Simulation summary

Q: What does r²SCAN on r²SCAN+rVV10 geometries give for a surface O atom (bonded to H and Si, and to Ru of the adsorbate; donating an H bond to O; 1.6 Å below the adsorbate-free surface's top heavy atom) beside the adsorbed product of the step O-H* + O-Ru(EtCp)* → (O)2Ru* + EtCpH (earlier: Ru(EtCp)(dmpd) binds at O-H and loses dmpd as Hdmpd; dmpd = 2,4-dimethylpentadienyl) on a-SiO₂ with OH coverage of 4.1 nm⁻² (surface coverage 0.69 nm⁻²) (remark: one small patch, and a learned potential made the glass; the surface is metastable, as it has a lower form; the product may have lower forms)?
A: The O Bader charge (ground state) is -1.42 e and the Bader charge on O in the core-hole state, including the charge of the hole is -0.88 e.

Task: estimate the harmonic transition-state theory on r²SCAN+rVV10//rev-vdW-DF2 result for the reaction Al(CH3)3* → Al(CH3)2* + CH3* on Ru(10-15) precovered with 2.4 Me-amd per nm² (1.69 nm² cell, Me-amd: N,N'-dimethylacetamidinate) (remark: the same calculation in rev-vdW-DF2 missed its lab check on clean surfaces' barriers; an adsorbed state may be short-lived; it may split as it lands; the barrier may be far too high, as the path may not begin at the reactant's lowest pose; may be too fast, as any rise to the separated fragments isn't counted).
Answer: decadic logarithm of the forward rate coefficient in s⁻¹ at 200 °C 7.5, decadic logarithm of the forward rate coefficient in s⁻¹ at 300 °C 8.4 and decadic logarithm of the forward rate coefficient in s⁻¹ at 400 °C 9.1

Q: What does HSE give for substitutional La on an Si site near the amorphous La₂O₃/amorphous SiO₂ interface (at a depth of 3.0 Å in amorphous SiO₂ from interface 1, 4-fold coordinated by O) (remark: one site in one model)?
A: The total spin magnetisation in charge state -1 is 0.00 Bohr magnetons, the length of the shortest bond formed by the La atom, with O, charge state -1 is 2.197 Å and the atomic charge of La in the intrinsic atomic orbital basis, charge state -1 is 1.33 e.

Task: estimate the r²SCAN result for Cu substituted at Si sites of the B20 CoSi(001)/WC-type TaN(0001) coincidence interface, Ta-terminated on the TaN side (on the most open Si position, 1 solute per 1.54 nm², 8:21 surface-cell ratio, 0° in-plane rotation, TaN under -0.5% and -1.5% strain) (remark: not checked against measurements; an idealized interface, with no sites tried inside the TaN; r2SCAN probably overstates its magnetism; the host has moments that may be an artifact; the interface was relaxed in a higher electronic state).
Answer: segregation energy from substitutional solution in the CoSi bulk (negative when the solute is bound) -0.80 eV